HSE06 hybrid DFT gives the N_O–Hf_Y center in cubic yttrium oxide [Ia3̄, no. 206] (charge -1, spin 1/2, on the Y site with 6 O at a mean 2.28 Å, about C1 symmetry, nucleus: N with 1 Hf at 2.03 Å and 3 Y at 2.31 to 2.34 Å, part of the defect, 5.4 Å from the atom with the most spin) a ¹⁴N isotropic hyperfine coupling constant of 0.16 MHz, a ¹⁴N anisotropic hyperfine constant b (A∥ = a + 2b) of 0.03 MHz and an atomic spin population (Voronoi partitioning) of 0.000 electrons.
HSE06 ΔSCF on r2SCAN+rVV10 geometries predicts that an N atom (in C4H11N2Sb; bonded to 2 C and Sb) of the adsorbed product of the step O-Sb(NMe2)2* + H → O-Sb(NMe2)(NMeCH2)* + H2 (earlier: Sb(NMe2)3 binds at O-H and loses NMe2 as HNMe2) on α-cristobalite SiO2(101) with 4.9 single silanols per nm² (coverage 0.61 per nm²) (remark: its lab check passed, but had no case like this; the product may have lower forms; less sure, as electrons probably drifted into a level that the hole pulls down) has a N 1s core ionization energy (relative to the vacuum level of the surface with no adsorbate, calibrated using one experimental peak) of 404.56 eV.
ωB97X-D3(BJ) gives gaseous WO2(NEt2)2⁻ (doublet, anion of: bis(diethylamido)dioxotungsten) a vibrational zero-point energy of 7.713 eV.
HISS gives an O vacancy near the interface of monoclinic ZrO₂(001) on amorphous SiO₂ (6.2 Å into the amorphous SiO2 from interface 2, at a site bonded to 2 Si, Fermi level at the VBM of monoclinic ZrO2, against O2 molecules) (remark: one site in one model; includes a wider rearrangement of the stack; not checked against measurements) an E^f (q = +1) of 3.11 eV.
r2SCAN on PBEsol geometries gives Nb-site Hf impurity at the screw dislocation (b = 1/2⟨111⟩) in Nb (niobium) [Im3̄m, no. 229] (Burgers vector 1/2⟨111⟩, line along ⟨111⟩, one defect per 8.5 Å of line) (remark: this method missed its lab check in other metals) a binding energy to the dislocation (positive = attractive) of 0.14 eV.
harmonic transition-state theory on optB88-vdW//rev-vdW-DF2 gives the reaction Mo(PhEt)2* → Mo(cyclo[C(CHCH3)CHCHCHCHCH])(PhEt)* + H* on Mo(321) precovered with 7.8 O per nm² (1.67 nm² cell, PhEt: ethylbenzene) (remark: the same calculation in rev-vdW-DF2 missed its lab check on clean surfaces' barriers; may be too fast, as any rise to the separated fragments isn't counted) a decadic logarithm of the reactive sticking coefficient at 300 °C in the absence of blocking by the layer of 0.0.
PBEsol on HSE06 geometries predicts that the Sn_Ga–Cd_Ga center in alpha-gallium nitride (charge +1, spin 1/2, about Cs symmetry, nucleus: N with 3 Ga at 1.95 Å and 1 Cd at 2.25 Å, with the most spin) has a ¹⁴N isotropic hyperfine coupling constant of 7.85 MHz, a ¹⁴N anisotropic hyperfine constant b (A∥ = a + 2b) of 12.3 MHz, a ¹⁴N quadrupole coupling constant e²qQ/h of 1.21 MHz and an atomic spin population (Voronoi partitioning) of 0.259 electrons.
r2SCAN on r2SCAN+rVV10 geometries gives a C atom (bonded to 3 H and C) of intact adsorbed RuCpEt(CO)2 on adsorbate-free Cu(111) (coverage 1.14 per nm²) a ground-state Bader charge of C of 0.01 e, a q_Bader(C) with the core hole (hole charge included) of -1.12 e and a Bader electron gain ΔN of the adsorbate in response to core ionization (overestimates the transferred charge) of 0.59.